First-principles data

| Crystal | Symmetry | Theory | Result | measured |
|---|---|---|---|---|
| Co4TiAl3 | Im-3m | PBE | theoretical density 6.286 g cm⁻³; mean NN distance 2.501 Å; unit cell dimension a 5.775 Å; Ti-site bond length averaged over the 8 nearest neighbours 2.501 Å | - |
| GaAlP₂ | No. 160 | PBE | theoretical density 3.154 g cm⁻³; mean NN distance 2.383 Å; unit cell dimension a 3.895 Å; unit-cell edge length c 19.07 Å; P-site bond length averaged over the 4 nearest neighbours 2.385 Å | - |
| La3LuO6 | P3m1 | PBE | theoretical density 7.300 g cm⁻³; mean NN distance 2.354 Å; unit cell dimension a 3.856 Å; unit-cell edge length c 12.15 Å; Lu-site bond length averaged over the 4 nearest neighbours 2.234 Å | - |
| HfZrO4 | P4/mmm | r2SCAN | theoretical density 8.539 g cm⁻³; mean NN distance 2.187 Å; unit cell dimension a 3.580 Å; unit-cell edge length c 5.064 Å; Zr-site bond length averaged over the 8 nearest neighbours 2.200 Å | - |
| Pb2ZrNbO6 | R3m | r2SCAN | theoretical density 8.200 g cm⁻³; mean NN distance 2.136 Å; unit cell dimension a 5.813 Å; unit-cell edge length c 14.42 Å; minimum distance from Pb to any other atom 2.565 Å | - |
| Ag₂CrO₄ | No. 63 | PBEsol | theoretical density 5.853 g cm⁻³; mean NN distance 1.824 Å; unit cell dimension a 5.994 Å; unit-cell parameter b 9.139 Å; unit-cell edge length c 6.872 Å; average Ag-site bond length (first coordination sphere) 2.375 Å | Ag2CrO4 (orthorhombic, Pnma): density = 5.625 g/cm³ |
| TiNbVSi6 | P2 | r2SCAN | theoretical density 4.848 g cm⁻³; mean NN distance 2.517 Å; unit cell dimension a 4.667 Å; unit-cell parameter b 6.484 Å; unit-cell edge length c 4.691 Å; angle between the a and c axes of the conventional cell 119.7 degrees | - |
| 1T-LiTiS2 | P-3m1 | PBEsol | theoretical density 3.235 g cm⁻³; mean NN distance 2.465 Å; unit cell dimension a 3.383 Å; unit-cell edge length c 6.157 Å; Ti-site bond length averaged over the 6 nearest neighbours 2.443 Å | a = 3.455, c = 6.195 Å |
| Sc₂InGaN₄ | No. 65 | PBE | theoretical density 5.931 g cm⁻³; mean NN distance 2.210 Å; unit cell dimension a 6.373 Å; unit-cell parameter b 9.173 Å; unit-cell edge length c 3.165 Å; Ga-site bond length averaged over the 6 nearest neighbours 2.196 Å | - |
| C3Sn | P-4m2 | r2SCAN | theoretical density 6.223 g cm⁻³; mean NN distance 1.808 Å; unit cell dimension a 2.982 Å; unit-cell edge length c 4.645 Å; C-site bond length averaged over the 4 nearest neighbours 1.841 Å | - |
| Ca₂P | No. 166 | PBE+D3(BJ) | theoretical density 1.876 g cm⁻³; mean NN distance 2.810 Å; unit cell dimension a 4.160 Å; unit-cell edge length c 19.69 Å; P-site bond length averaged over the 6 nearest neighbours 2.810 Å | - |
| AlIn₃O₆ | No. 146 | LDA | theoretical density 6.889 g cm⁻³; mean NN distance 1.979 Å; unit cell dimension a 5.294 Å; unit-cell edge length c 13.93 Å; Al-site bond length averaged over the 6 nearest neighbours 1.933 Å | - |